Simulation summary

Task: estimate the r²SCAN-D4//ωB97X-D3(BJ) result for the gas-phase reaction NbF$_5$ + HCl → NbClF$_4$ + HF (remark: the same calculation in ωB97M-V missed its lab check on transition metals' reaction enthalpies).
Answer: ΔH of reaction at 298 K 30.9 kJ/mol

Task: estimate the PBE0-D3(BJ) result for the gas-phase reaction MoBr4 → MoBr3 + Br (remark: not checked against measurements).
Answer: molar reaction enthalpy at 298 K 278.6 kJ/mol and reaction entropy at 298 K and 1 bar 142 J/(mol K)

Q: What does r²SCAN-D4//ωB97X-D3(BJ) give for the gas-phase protolysis Rh(cod)Cp + CH3OH → Rh(CH3O)(cod) + CpH (cod: 1,5-cyclooctadiene) (remark: the same calculation in ωB97M-V missed its lab check on transition metals' reaction enthalpies)?
A: The ΔH of reaction at 298 K is 145.5 kJ/mol.

Task: estimate the r²SCAN-D4//PBE0-D3(BJ) result for the gas-phase reaction B(OEt)3 + H2O → B(OH)(OEt)2 + EtOH (remark: not checked against measurements).
Answer: enthalpy change of the reaction at 298 K 5.5 kJ/mol

Task: estimate the PBE0-D3(BJ)//ωB97X-D3(BJ) result for the gas-phase oxidative addition Rh(acac)(cod) + NH3 → RhH(acac)(NH2)(cod) (acac: acetylacetonate, cod: 1,5-cyclooctadiene) (remark: the same calculation in ωB97M-V missed its lab check on transition metals' reaction enthalpies; a species has a lower, rearranged form).
Answer: ΔH of reaction at 298 K 125.0 kJ/mol

Task: estimate the r²SCAN-D4//PBE0-D3(BJ) result for the gas-phase reaction In(iPr-fmd)3 + H2O → In(OH)(iPr-fmd)2 + HiPr-fmd (iPr-fmd: N,N'-diisopropylformamidinato) (remark: not checked against measurements).
Answer: enthalpy change of the reaction at 298 K 48.8 kJ/mol

Task: estimate the ωB97M(2)//PBE0-D3(BJ) result for the gas-phase reaction Sc(iBu)3 → ScH(iBu)2 + Me2C=CH2 (remark: not checked against measurements).
Answer: enthalpy change of the reaction at 298 K 106.3 kJ/mol

Task: estimate the PW6B95-D3(BJ)//ωB97X-D3(BJ) result for the gas-phase reaction SiH(CH$_3$)$_3$ + CH$_3$OH → Si(CH$_3$)$_3$(OCH$_3$) + H$_2$.
Answer: ΔH of reaction at 298 K -95.7 kJ/mol

Task: estimate the optB88-vdW//PBE0-D3(BJ) result for the gas-phase reaction Rh(cod)Cp → Rh(cod) + Cp (cod: 1,5-cyclooctadiene) (remark: not checked against measurements).
Answer: molar reaction enthalpy at 298 K 371.7 kJ/mol

Task: estimate the CCSD(T)//ωB97X-D3(BJ) result for the vapor-phase ligand metathesis of SnCl$_2$ with Al(CH$_3$)$_3$ giving Sn(CH$_3$)Cl and Al(CH$_3$)$_2$Cl (remark: not checked against measurements).
Answer: ΔH of reaction at 298 K -21.3 kJ/mol

Task: estimate the ωB97M-V//ωB97X-D3(BJ) result for the gas-phase oxidative addition MoCp2 + SiH2Cl2 → Mo(SiH2Cl)Cp2Cl (remark: this method missed its lab check on transition metals' reaction enthalpies).
Answer: ΔH of reaction at 298 K -125.1 kJ/mol, ΔG$_{rxn}$ (100 °C, 1 bar) -48.1 kJ/mol, ΔG$_{rxn}$ (200 °C, 1 bar) -27.6 kJ/mol, ΔG$_{rxn}$ (300 °C, 1 bar) -7.3 kJ/mol and ΔG$_{rxn}$ (400 °C, 1 bar) 12.9 kJ/mol

Q: What does PBE0-D3(BJ) give for the gas-phase reaction NiCp2 + H2O → NiCp(OH) + CpH (remark: not checked against measurements)?
A: The enthalpy change of the reaction at 298 K is 96.0 kJ/mol and the reaction entropy at 298 K and 1 bar is 60 J/(mol K).

Q: What does ωB97M-V//PBE0-D3(BJ) give for the gas-phase reaction GaH2(iBu) → GaH + isobutane (remark: not checked against measurements)?
A: The enthalpy change of the reaction at 298 K is 40.5 kJ/mol, the free energy change ΔG for the reaction at 298 K, 1 bar is 2 kJ/mol, the free energy change ΔG for the reaction at 500 K, 1 bar is -25 kJ/mol and the free energy change ΔG for the reaction at 700 K, 1 bar is -50 kJ/mol.

Task: estimate the ωB97M-V//PBE0-D3(BJ) result for the gas-phase reaction CH3CH2OH → CH2OH + CH3 (remark: not checked against measurements).
Answer: molar reaction enthalpy at 298 K 363.2 kJ/mol

Q: What does ωB97M(2)//PBE0-D3(BJ) give for the gas-phase reaction WOI4 → WOI3 + I (remark: not checked against measurements)?
A: The molar reaction enthalpy at 298 K is 123.0 kJ/mol.

Q: What does PW6B95-D3(BJ)//ωB97X-D3(BJ) give for the reaction HfI$_4$(g) + Si$_2$H$_6$(g) → Hf(SiH$_3$)I$_3$(g) + SiH$_3$I(g) (remark: not checked against measurements)?
A: The ΔH of reaction at 298 K is 113.3 kJ/mol.